Calculations on a complex of As replacing Ge and a Ge-site vacancy in rutile GeO2 (space group P4_2/mnm) (charge -2, spin 1/2, about C1 symmetry, nucleus: Ge with 6 O at 1.87 to 1.92 Å, 1.92 Å from the atom with the most spin) with DFT-HSE06 yield a ⁷³Ge quadrupolar coupling constant of 13.7 MHz, an asymmetry parameter of the electric-field-gradient (EFG) tensor of 0.18, an integrated spin magnetization in the atom's Voronoi volume of -0.008 electrons, a net s-electron spin within the atom's projector augmented-wave sphere of -0.004 electrons, a Np↑ − Np↓ in the atom's PAW sphere of -0.009 electrons and an integrated d spin density inside the atomic PAW sphere of -0.001 electrons.